Formula, Space group, System, Theory, Remark, Result
monoclinic HfO2, -, "Na incorporated on the Hf sublattice (NaHf), net spin 1 μB at charge 0 and 0 μB at charge -1, in a metastable form at charge 0", HSE06, the host also self-traps holes; such energies were too low in their lab check, vertical photoionization energy (hole release from charge 0) 2.49 eV
beta-Si3N4, P63/m, "interstitial Fe, net spin 2 μB at charge 0 and 3 μB at charge -1, in a metastable form at charge -1", HISS, such values missed their lab check, vertical photoionization energy (electron release from charge -1) 2.58 eV; vertical emission energy if radiative (hole capture at charge -1) 4.05 eV
β-Ga2O3, -, "Hg incorporated on the Ga sublattice (HgGa), on the Ga site with 6 O neighbours at a mean 2.00 Å, net spin 2 μB at charge +1 and 1 μB at charge 0", r2SCAN, the host also self-traps holes; such energies were too low in their lab check, vertical photoionization energy (hole release from charge +1) 1.26 eV